First-principles data

formula; symmetry; system; method; remark; result
bixbyite In2O3; -; nitrogen–hydrogen defect pair (N(O)–H(i)), total spin moment of 1 μB in the +3 charge state and 0 μB in the +2 charge state, with a metastable structure in the +2 charge state; DD-r²SCAN; "it has rearranged away from the named sites; one charge is never the lowest (negative U); the pair isn't bound at some charges; such barriers missed their lab check, and real ones can be far lower"; nonradiative electron capture barrier in the Marcus approximation, charge state +3 before capture 0.01 eV
4H-SiC; -; arsenic–vacancy defect pair (As(Si)–V(Si)), h and k Si sites, moment 3 μB for q = 0 and 2 μB for q = -1, metastable structure for q = -1; DD-r²SCAN; "the same atoms are lower as another defect; the spin is unsure; such barriers missed their lab check, and real ones can be far lower"; "nonradiative electron capture barrier in the Marcus approximation, charge state 0 before capture 0.92 eV; activation barrier for capture of a hole at charge -1, Marcus model 2.37 eV"
zincblende GaAs; -; beryllium–vacancy defect pair (Be(Ga)–V(As)), net moment 1 μB in the +1 state and 0 μB in the 0 state, metastable atomic configuration in the +1 and 0 states; HSE06 hybrid DFT; "one charge is never the lowest (negative U); other motions may carry the capture; one vibration describes it poorly; from an extrapolated curve; such barriers missed their lab check, and real ones can be far lower"; nonradiative electron capture barrier in the Marcus approximation, charge state +1 before capture 0.10 eV
wurtzite GaN; P63mc; Zn on Ga's site next to a vacancy of Ga, net spin 3 μB at charge -1 and 2 μB at charge -2; HSE06 hybrid DFT; "the spin is unsure; the pair isn't bound at some charges; such barriers missed their lab check, and real ones can be far lower"; nonradiative electron capture barrier in the Marcus approximation, charge state -1 before capture 0.53 eV
cassiterite (SnO2); -; carbon at the oxygen position (C(O)), spin magnetic moments of 0 and 1 μB in charge states +6 and +5, respectively; HISS; "it has rearranged away from the named sites; the same atoms are lower as another defect; one charge is never the lowest (negative U); an unsure charge correction; from an extrapolated curve; such barriers missed their lab check, and real ones can be far lower"; "nonradiative electron capture barrier in the Marcus approximation, charge state +6 before capture 0.21 eV; activation barrier for capture of a hole at charge +5, Marcus model 0.35 eV"
HfZrO4; Pc; C on O's site next to interstitial H, on the O site with 1 Hf + 2 Zr neighbours at a mean 2.11 Å, net spin 0 μB at charge +3 and 1 μB at charge +2, in a metastable form at charge +2; HISS; "it has rearranged away from the named sites; one charge is never the lowest (negative U); the carrier changes its orbital on the way; such barriers missed their lab check, and real ones can be far lower"; nonradiative electron capture barrier in the Marcus approximation, charge state +3 before capture 0.00 eV
beta-Ga2O3; C2/m; selenium at the oxygen position (Se(O)), O site type: 3 × Ga at mean 1.91 Å, spin polarization 1 μB at q = +1 and 0 μB at q = 0; DD-r²SCAN; "one charge is never the lowest (negative U); the host also self-traps holes; such barriers missed their lab check, and real ones can be far lower"; activation barrier for capture of a hole at charge 0, Marcus model 0.26 eV
alpha-Al2O3; R-3c; silver interstitial (Ag(i)), spin magnetic moments of 1 and 0 μB in charge states +2 and +1, respectively; HSE06 hybrid DFT; "the same atoms are lower as another defect; such barriers missed their lab check, and real ones can be far lower"; activation barrier for capture of a hole at charge +1, Marcus model 0.07 eV
ZB InP; -; ruthenium at the indium position (Ru(In)), spin magnetic moments of 0 and 1 μB in charge states +1 and 0, respectively; HISS; such barriers missed their lab check, and real ones can be far lower; "nonradiative electron capture barrier in the Marcus approximation, charge state +1 before capture 0.42 eV; classical hole capture barrier at charge 0 from the configuration coordinate diagram 0.48 eV; activation barrier for capture of a hole at charge 0, Marcus model 0.40 eV"
2H-WS2; P6_3/mmc; carbon at the sulfur position (C(S)), spin magnetic moments of 0 and 1 μB in charge states 0 and -1, respectively; HISS; such barriers missed their lab check, and real ones can be far lower; "nonradiative electron capture barrier in the Marcus approximation, charge state 0 before capture 2.35 eV; classical hole capture barrier at charge -1 from the configuration coordinate diagram 0.36 eV; activation barrier for capture of a hole at charge -1, Marcus model 0.21 eV"
h-BN; -; carbon at the boron position (C(B)), spin magnetic moments of 0 and 1 μB in charge states +1 and 0, respectively; HSE06 hybrid DFT; such barriers missed their lab check, and real ones can be far lower; nonradiative electron capture barrier in the Marcus approximation, charge state +1 before capture 0.99 eV
diamond cubic Si; -; antimony–silicon defect pair (Sb(Si)–Si(i)), net moment 0 μB in the +1 state and 1 μB in the 0 state, metastable atomic configuration in the +1 and 0 states; DD-r²SCAN; such barriers missed their lab check, and real ones can be far lower; "nonradiative electron capture barrier in the Marcus approximation, charge state +1 before capture 0.18 eV; activation barrier for capture of a hole at charge 0, Marcus model 2.07 eV"